DFT results

crystal, case, method, remark, quadrupole coupling C_Q of ¹⁷O [MHz]
amorphous 1:4:1 indium-gallium-zinc oxide, "O atom (bonded to 3 Ga at 1.85 to 1.94 Å), defect-free, quenched sample 2", LAK on r2SCAN geometries, such values missed their lab check; a learned potential made the glass, 5.14
amorphous Ga-Zn oxide (Ga:Zn = 1:5), "O atom (bonded to 2 Ga and 1 Zn; 2.97 Å from the defect) at an O vacancy holding one H (charge +1; as H on metal; the missing O was bonded to 1 Ga and 2 Zn; nearest metals Ga at 1.9 Å, Zn at 2.0 Å, Zn at 2.6 Å, Zn at 2.8 Å and Zn at 2.9 Å)", LAK on r2SCAN geometries, such values missed their lab check; a learned potential made the glass; includes a lasting rearrangement of the glass, 4.55